| Formula | Symmetry | Case | measured | Method | Remark | Result |
|---|---|---|---|---|---|---|
| Ru3Ir | P63/mmc | Cu substituting for Ru, 1 in 18 | - | GAM | - | density of states within about 0.4 eV of the Fermi level 0.947 states/eV per atom |
| Mo2TiWSe7S | P1 | close pair | - | rev-vdW-DF2 | doubtful: it includes the strain energy of another functional's geometry | interaction energy of the pair (negative for attraction) 0.028 eV |
| MnCo2CuN | P2/m | Ag substituting for Cu, 1 in 6 | - | MACE-MPA-0 (machine-learned potential) | - | substitution energy 0.25 eV |
| TaNiGe | Pnma | - | - | r2SCAN+rVV10 | - | volume 13.9 Å³ per atom |
| Al3Ni2Pt | Pmmm | Si_Al (next to 6 Al, 6 Ni and 2 Pt), 1 in 12 | - | HSE06 | - | density of states within about 0.4 eV of the Fermi level 0.282 states/eV per atom |
| θ-tantalum nitride | P-6m2 | substitutional vanadium on the Ta site, 1 in 18 | - | r2SCAN+SOC | - | density of states within about 0.4 eV of the Fermi level 0.042 states/eV per atom |
| CuMn4S8 | F-43m | (001) face, 4.6 Å film | - | HSEsol | not the ground state | largest spin moment on one atom 3.719 μB |
| Ta2Nb4Si5 | C2/c | Zr substituting for Ta, 1 in 8 | - | PBEsol | - | density of states within about 0.4 eV of the Fermi level 0.504 states/eV per atom |
| CuBSTe | I212121 | - | - | PBEsol+D3(BJ) | - | calculated band gap 0.68 eV |
| Zn4SSe2Te | Amm2 | Al substituting for Zn (next to 2 Se and 2 Te), 1 in 16 | - | r2SCAN | - | lattice constant a 4.072 Å; lattice constant b 8.112 Å; lattice constant c 11.47 Å; mean distance from the doped site to its 4 nearest neighbours 2.489 Å; change in volume per atom 1.456 % |
| Mg3Te2Se | Immm | - | - | HSE12 | - | bulk modulus 55 GPa |
| A-gadolinium oxide | - | N_O (6-fold site), 1 in 18 | undoped Gd2O3 (Ia-3): band gap 5.2 eV | HISS | doubtful | calculated widest gap near the Fermi level 3.149 eV |
| InAu2Gd | Fm-3m | (110) face, 9.8 Å film | - | r2SCAN | - | density of states within about 0.2 eV of the Fermi level 0.568 states/eV per atom; spin polarisation near the Fermi level -2.27 %; largest spin moment on one atom 6.850 μB |
| Cu2Co | P2/m | (001) face, 18.5 Å film | - | HSE06 | - | calculated band gap 0.00 eV |
| LiVF6 | C2/m | - | - | HSE06 | - | lattice constant a 9.308 Å; lattice constant b 5.386 Å; lattice constant c 5.374 Å; density 2.595 g/cm³; mean distance to the nearest neighbour 1.801 Å; β of the conventional cell 125.3 ° |
| niggliite (SnPt) | - | Ag_Sn, 1 in 16 | - | SevenNet-l3i5 (machine-learned potential) | - | substitution energy 1.22 eV |